compound & symmetry & system & method & remark & highest Γ-point phonon frequency [cm⁻¹] \\
\hline
Be2MgF6 & P-31m, No. 162 & - & r²SCAN & without LO-TO splitting & 637 \\
RuIrCaSi2 & I-4m2, No. 119 & at the lattice parameters of CaIrRuGe2 & GGA-PBEsol & without LO-TO splitting & 362 \\
BiLuLi2Te4 & P2/m, No. 10 & - & PET-MAD-S 1.6 (machine-learned potential) & without LO-TO splitting & 192 \\
Heusler Co2FeGe & Fm-3m, No. 225 & +1.6% uniaxial deformation along [111], cell otherwise fixed & GGA-PBEsol & without LO-TO splitting & 250 \\